Computed values

Crystal & Case & Functional & Remark & Result \\
\hline
anatase TiO2 with 2 Sc for Ti and 1 W for Ti in 16 formula units & lowest arrangement found, stress-free, space group C2, the ideal anatase cell's axes a ≤ b & DFT-PBEsol & not checked against measurements; functionals give different space groups; includes local shifts around the defects & site-averaged Ti polar displacement δa 0.003 Å; mean polar off-centring of titanium along the b axis 0.003 Å; average c-axis polar displacement of titanium atoms 0.000 Å; polarization estimated from nominal ionic charges 0.7 μC/cm² \\
perovskite SrTiO3 with 1 La for Sr and 1 Al for Ti in 4 formula units & lowest arrangement found, (001) film at -2% biaxial strain, space group P2, pseudocubic axes a ≤ b & r²SCAN+rVV10 & not checked against measurements; for one orientation of the dopants; omits the quantum motion that keeps real SrTiO3 non-polar; includes local shifts around the defects & site-averaged Ti polar displacement δa 0.000 Å; mean polar off-centring of titanium along the b axis 0.000 Å; average c-axis polar displacement of titanium atoms 0.010 Å; polarization estimated from nominal ionic charges 0.1 μC/cm² \\
TiO2 in the rutile structure with Al on 2 of the Ti sites and 1 O site left vacant in 8 formula units & lowest-energy configuration found, (100) film under -2% biaxial strain, space group P1, ideal rutile axes & DFT-PBEsol & not checked against measurements; undoped rutile TiO2 comes out much too soft; includes local shifts around the defects & site-averaged Ti polar displacement δa 0.042 Å; mean polar off-centring of titanium along the b axis 0.035 Å; average c-axis polar displacement of titanium atoms 0.037 Å; polarization estimated from nominal ionic charges 12.2 μC/cm² \\
TiO2 (anatase, 16 f.u.) with 1 of the Ti sites occupied by Zn and 1 of the O sites vacant & lowest-energy configuration found, zero stress, space group Pm, axes of the ideal anatase cell with a ≤ b & r²SCAN+rVV10 & not checked against measurements; includes local shifts around the defects & site-averaged Ti polar displacement δa 0.000 Å; mean polar off-centring of titanium along the b axis 0.003 Å; average c-axis polar displacement of titanium atoms 0.006 Å \\
TiO2 in the rutile structure with Sc on 2 of the Ti sites and 1 O site left vacant in 16 formula units & space group P1, lowest-energy configuration sampled, fully relaxed at zero pressure, a ≤ b in the parent rutile frame & r²SCAN+rVV10 & not checked against measurements; the rutile cell can't hold a distortion that may lower it; undoped rutile TiO2 comes out much too soft; includes local shifts around the defects & site-averaged Ti polar displacement δa 0.035 Å; mean polar off-centring of titanium along the b axis 0.036 Å; average c-axis polar displacement of titanium atoms 0.005 Å \\
TiO2 in the rutile structure with Dy on 2 of the Ti sites and 1 O site left vacant in 16 formula units & space group P1, lowest-energy configuration sampled, fully relaxed at zero pressure, a ≤ b in the parent rutile frame & DFT (LDA) & not checked against measurements; the rutile cell is partly reconstructed; the rutile cell can't hold a distortion that may lower it; undoped rutile TiO2 comes out much too soft; includes local shifts around the defects & site-averaged Ti polar displacement δa 0.042 Å; mean polar off-centring of titanium along the b axis 0.038 Å; average c-axis polar displacement of titanium atoms 0.021 Å \\
perovskite-phase SrTiO3 with Ba occupying 3 of the Sr sites in 4 formula units & lowest arrangement found, (110) film at 0% biaxial strain, space group Pm, pseudocubic axes a ≤ b & DFT-PBEsol & not checked against measurements; for one orientation of the dopants; omits the quantum motion that keeps real SrTiO3 non-polar; includes local shifts around the defects & site-averaged Ti polar displacement δa 0.091 Å; mean polar off-centring of titanium along the b axis 0.091 Å; average c-axis polar displacement of titanium atoms 0.089 Å \\
anatase-phase TiO2 in which tin replaces 1 of the titanium atoms in 8 formula units & (101) film at +2% biaxial strain, space group Cm, the ideal anatase cell's axes & DFT-PBEsol & not checked against measurements; includes local shifts around the defects & site-averaged Ti polar displacement δa 0.005 Å; mean polar off-centring of titanium along the b axis 0.000 Å; average c-axis polar displacement of titanium atoms 0.005 Å; polarization estimated from nominal ionic charges 1.1 μC/cm² \\